{"formula": "NbMoAs2 (niobium molybdenum arsenide)", "sg": "#44", "case": "superlattice with 1/1 periodicity", "xc": "DFT-HSE06", "mean atomic volume [Å^3/atom]": 16.5}
{"formula": "Sc6HfZr intermetallic", "sg": "#2", "case": "superlattice with 2/2 periodicity", "xc": "PET-OMAD-S (machine-learned potential)", "mean atomic volume [Å^3/atom]": 23.0}
{"formula": "BeMgCdSSe2", "sg": "#25", "case": "superlattice with 1/1 periodicity", "xc": "DFT-HSE06", "mean atomic volume [Å^3/atom]": 22.5}
{"formula": "Hf2Ti2Te3Se3", "sg": "#6", "case": "superlattice with 1/1 periodicity", "xc": "SevenNet-l3i5 (machine-learned potential)", "mean atomic volume [Å^3/atom]": 24.4}